Calculated properties

## NbFe2Te3 (P2_1/m), isolated sheet, 1 layer
PBEsol+DMFT results
max. long-lived d moment (PM state): 2.360 μB
largest instantaneous d-shell magnetic moment: 2.625 μB

## NbVGe2Sb2 (P4mm)
PBEsol+DMFT results
max. long-lived d moment (PM state): 0.223 μB
largest instantaneous d-shell magnetic moment: 1.872 μB

## SrCoGe2O6 (C2/c), (001) surface, 5.3 Å film
PBEsol+DMFT results
max. long-lived d moment (PM state): 2.917 μB
largest instantaneous d-shell magnetic moment: 2.934 μB

## inverse Heusler Fe2CoGe, substitutional Rh on the Co site, 1 in 8
PBEsol+DMFT results
max. long-lived d moment (PM state): 2.487 μB
largest instantaneous d-shell magnetic moment: 2.706 μB